DFT results

Q: What does r2SCAN+rVV10 give for monoclinic (P21/c) Hf0.5Zr0.5O2 with Sc on 3.12% of cation sites and F on 1.56% of anion sites (stress-free, Zr16Hf15ScO63F SQS supercell, one configuration)?
A: The average Bader charge of Sc is 2.14 e, the average Bader charge of Hf is 2.72 e, the average Bader charge of Zr is 2.68 e, the average Bader charge of O is -1.35 e and the average Bader charge of F is -0.81 e.

Task: estimate the r2SCAN+rVV10 result for the tetragonal polymorph of Hf0.5Zr0.5O2 (P42/nmc) with 9.38% of its cation sites taken by Sc and 9.38% by V (stress-free, Hf13Zr13Sc3V3O64 SQS supercell, one configuration).
Answer: average Bader charge of Sc 2.14 e, average Bader charge of Hf 2.74 e, average Bader charge of Zr 2.69 e, average Bader charge of V 2.33 e and average Bader charge of O -1.31 e